First-principles data

1. dissociation of Mo(CO)5(PF3)⁺ into Mo(CO)5⁺ and PF3 in the gas phase: ωB97M-V//ωB97X-D3(BJ) (remark: not checked against measurements; far from the other functionals) ΔE_diss(0 K) 1.40 eV
2. amorphous SiO2 with 4.1 OH/nm², butanethiol adsorbed, 1.45 nm² cell: r²SCAN+rVV10 (remark: one patch of a glass that a learned potential made; the slab has a lower form) change in the cell's dipole moment on adsorption (positive if its positive end points outward) 0.12 e Å, zero-point correction to the adsorption energy, ΔE_ZPE 0.04 eV, harmonic-limit adsorption entropy at 250 °C, 1 bar -177 J/(mol K)
3. the gas-phase dissociation IrHCl3⁻ → IrHCl2⁻ + Cl: ωB97M-V//ωB97X-D3(BJ) (remark: not checked against measurements) ΔE_diss(0 K) 2.92 eV
4. amorphous hydrogenated silicon carbide (a-SiC:H) containing 42 at.% hydrogen (Si40C44H60 model), reaction Si-Si + NH3 → Si-NH2 + H-Si of one molecule with one Si-Si bond, at one 2.47 Å bond picked for a low transition state, with the attacked Si bonded to 3 C and 1 Si, and the leaving Si to 3 C and 1 Si at angles of 101°, 110° and 119° to the bond: PBE0-D3(BJ) on r²SCAN+rVV10 geometries (remark: not checked against measurements; the glass is a bond-switching model) ΔE(free molecule + empty glass → pre-reaction complex) 0.64 eV
5. gaseous PbH2, name: lead dihydride: ωB97X-D3(BJ) centre-to-ligand Pb–H distance 1.830 angstrom, H–Pb–H interatomic angle 91 °
6. clean (110)-oriented In0.5Ga0.5As surface, reaction PH3(g) → PH2* + H* (dissociative adsorption; PH2 goes to the Ga atom and H to the As atom) at two bonded surface atoms (bare Ga and bare As), 1.46 nm² cell: transition-state theory on HSE06-D3(BJ)//r²SCAN+rVV10 (remark: r2SCAN+rVV10 missed its lab check on barriers; one random arrangement of the alloy) log10 of the number of barrier crossings per second per free site from the gas at 1 Torr, 400 °C -1.2, log10 of the number of barrier crossings per second per free site from the gas at 1 Torr, 550 °C -0.4, log10 of the number of barrier crossings per second per free site from the gas at 1 Torr, 700 °C 0.1, log10 of the rate constant in s⁻¹ from the adsorbed state at 400 °C 2.7, log10 of the rate constant in s⁻¹ from the adsorbed state at 550 °C 4.4, log10 of the rate constant in s⁻¹ from the adsorbed state at 700 °C 5.7
7. face-centered cubic Au, substitutional iron impurity: RPBE on-site magnetic moment of the solute 3.2 μB, change in total magnetic moment due to the defect 3.1 μB
8. Sb-substituted 4H-SiC (P63mc, 6.25% of Si atoms replaced, dopant density 3.0×10²¹ cm⁻³), periodic array of neutral dopants, site beside 4 C (quasi-cubic), at the undoped r2SCAN lattice, site symmetry 3m, no spin-orbit coupling: HSE06 on r²SCAN geometries (remark: not checked against measurements; another form is close in energy, and other methods may prefer it) number of free electrons donated by each dopant atom 1
9. InGaZnO4 in No. 10, interstitial sodium (Na_i) diffusion, with its cations ordered, path: the lowest for long-range travel along one line, charge +1: r²SCAN (remark: a rival form or path lies close; not checked against measurements) ΔV_m (> 0 if the migration barrier rises under compression) 5.7 Å^3, strain derivative of the migration barrier for biaxial strain in the (001) plane (tensile positive) 57 meV/%, strain derivative of the migration barrier for uniaxial stress along [100] (tensile strain positive) -41 meV/%
10. o-Hf0.5Zr0.5O2 (Pca2₁, polar), (101) film at +3% biaxial strain, one quasi-random Hf16Zr16O64 cell, single domain, axis 1 the long one and 3 along the polarization as counted from fluorite: PBEsol (remark: not checked against measurements; functionals disagree widely) piezoelectric coefficient e33 -2.31 C m⁻²
11. O vacancy near the amorphous SiO2/amorphous InGaZnO4 interface (model 2), 0.5 Å into the amorphous InGaZnO4 from interface 1, total charge +2, reaction: H in the O vacancy + H on a nearby anion → the vacancy + H2: HSE06 + transition-state theory with a kT/h prefactor (remark: one path at one site in one model; an end point may not be fully relaxed; not checked against measurements) log10(k_reverse [s⁻¹]) at 125 °C, incl. ZPE 2.5, log10(k_reverse [s⁻¹]) at 400 °C, incl. ZPE 7.0
12. 4H-SiC in No. 186, defect pair of oxygen at an interstitial site and nitrogen on the carbon site, 4H polytype, charge 0, spin 1/2, on the quasi-cubic site of C, about Cs symmetry, nucleus: Si with 1 N at 1.81 Å and 3 C at 1.87 Å, 2.73 Å from the atom with the most spin: PBEsol on HSE06 geometries (remark: this charge is never the stable one; rough, as it's sensitive to the k-mesh; the isotropic part lacks core polarization) isotropic part of the ²⁹Si hyperfine tensor -13.2 MHz, anisotropic part b of the silicon-29 hyperfine interaction (where A∥ = a + 2b) -3.01 MHz
13. an adlayer of atomic Cl on Si-terminated C49-TiSi2(021) (axes a < c < b), 1.36 nm² cell: rev-vdW-DF2 (remark: not checked against measurements) average formation energy per adsorbate with respect to Cl2 gas, 0.7 adsorbates/nm² -2.36 eV, average formation energy per adsorbate with respect to Cl2 gas, 3.7 adsorbates/nm² -2.32 eV, average formation energy per adsorbate with respect to Cl2 gas, 5.2 adsorbates/nm² -2.24 eV, average formation energy per adsorbate with respect to Cl2 gas, 7.4 adsorbates/nm² -2.13 eV
14. Al,Ti-codoped t-ZrO2 (P42/nmc) with 12.5% Al and 6.25% Ti on the cation sublattice and 3.12% of O sites vacant for charge compensation, stress-free, one quasi-random Zr26Al4Ti2O62 cell: HSE06 on r²SCAN+rVV10 geometries (remark: not checked against measurements) HOMO energy relative to the polar Pca2_1 phase, anion-aligned -0.16 eV, ΔE_C relative to the polar Pca21 phase (aligned at the anions) 0.21 eV
15. (100)-oriented MnO with a clean surface, reaction Mn(acac)2* + 2 H* (on O) → Mn vacancy holding 2 H + Mn(acac)2(g) at a top Mn atom (originally bonded to 5 O), 1.35 nm² cell: rev-vdW-DF2//r²SCAN+rVV10 (remark: not checked against measurements; a state may be metastable; a structure isn't fully relaxed) desorption energy (E_des) of the etch product 2.21 eV
16. Li2AuBi in No. 216, r2SCAN structure: PBEsol + Boltzmann transport with a constant relaxation time (remark: the same calculation in r2SCAN missed its lab check on Hall coefficients for a constant mean free path; the lattice has imaginary phonons at 295 K in one or more functionals) initial slope dρ_H/dB of the ordinary Hall resistivity at 295 K (negative if electron-like) -4.56 ×10⁻¹⁰ m³/C
17. dissociative electron capture by gaseous N2H2 to give N2H + H⁻, parent molecule: diazene: PBE0-D3(BJ)//ωB97X-D3(BJ) (remark: not checked against measurements) thermochemical threshold E_th(0 K) 1.92 eV
18. Si-terminated tetragonal WSi2(112) with an adlayer of W atoms, 1.24 nm² cell: rev-vdW-DF2 (remark: not checked against measurements) E_form per adsorbate (mean, 0.8 nm⁻², μ_W = bulk W) 1.45 eV, E_form per adsorbate (mean, 17.7 nm⁻², μ_W = bulk W) 0.88 eV, E_form per adsorbate (mean, 19.3 nm⁻², μ_W = bulk W) 0.93 eV
19. a Ge dangling bond (backed by two Si and one Ge) near the interface of SiO2 on relaxed Si0.5Ge0.5(001), 0.5 Å into the Si0.5Ge0.5 from interface 2, total charge 0, reaction: Ge• + H2 → Ge-H + H: HISS + transition-state theory with a kT/h prefactor (remark: one path at one site in one model; the released atom ends up bonded, not free; the same calculation in HSE06 missed its lab check) log10(k_reverse [s⁻¹]) at 125 °C, incl. ZPE -1.7, log10(k_reverse [s⁻¹]) at 400 °C, incl. ZPE 4.5
20. neutral Rh atom interacting with a second neutral Rh atom in vacuum, lowest electronic state found, spin-unrestricted: scalar-relativistic r²SCAN N↑ − N↓ at 1.5 Å separation 2, N↑ − N↓ at 1.6 Å separation 2, N↑ − N↓ at 1.8 Å separation 2, N↑ − N↓ at 2 Å separation 4, N↑ − N↓ at 2.2 Å separation 4
21. reaction MoH2(EtCp)2* → MoH(EtCp)2* + H* on Mo(110): rev-vdW-DF2 (remark: this method puts whole depositions too far uphill) ΔE of reaction with adsorbates at infinite separation -0.23 eV
22. non-crystalline Si3N4 with 4.3 surface NH2 and 4.3 surface NH per square nanometer, dichlorobis(cyclopentadienyl)hafnium adsorbed on a full inhibitor layer of acetylacetone (enol) (bound by Hacac + NH2* → C5H7O2* + NH3; 3.4 per nm²), less one molecule per cell,, 1.16 nm² cell: transition-state theory on optB88-vdW//r²SCAN+rVV10 (remark: not checked against measurements; one patch of a glass that a learned potential made; the slab has a lower form; with estimated vibrations) Arrhenius activation energy E_a,des for desorption of the intact molecule, T = 250 °C 1.15 eV, log10 of the rate constant for non-dissociative desorption in s⁻¹ at 150 °C 3.9, log10 of the rate constant for non-dissociative desorption in s⁻¹ at 250 °C 6.5, log10 of the rate constant for non-dissociative desorption in s⁻¹ at 350 °C 8.3
23. an isolated pair of neutral Mg and Os atoms, lowest electronic state found, relative to the separate atoms: scalar-relativistic MP2 (remark: not checked against measurements; lacks spin-orbit coupling, which matters here) energy relative to the separated atoms at R = 1 Å 108.6 eV, energy relative to the separated atoms at R = 1.1 Å 69.33 eV, energy relative to the separated atoms at R = 1.2 Å 44.71 eV, energy relative to the separated atoms at R = 1.3 Å 29.45 eV, energy relative to the separated atoms at R = 1.4 Å 20.03 eV, energy relative to the separated atoms at R = 1.5 Å 13.41 eV
24. clean (0001) facet of Ru, reaction [C4H7O2]* + Ru(EtCp)2 → EtCp* + [C4H7O2]Ru(EtCp)* (Ru(EtCp)2 = bis(ethylcyclopentadienyl)ruthenium) at a full inhibitor layer of butanoic acid (bound by nPrCOOH → C4H7O2* + ½ H2; 6.3 per nm²), less one molecule per cell,, 1.57 nm² cell: r²SCAN+rVV10 (remark: not checked against measurements; from a constrained structure, not a true saddle) apparent activation energy relative to the separated reactants 6.86 eV, transition-state energy relative to the adsorbed state 7.38 eV